Q: What does r2SCAN give for interstitial F in bixbyite In2O3 [Ia-3] (remark: the guest may have taken a host atom's site)?
A: The F–In nearest-neighbour bond length for charge +1 is 2.23 Å.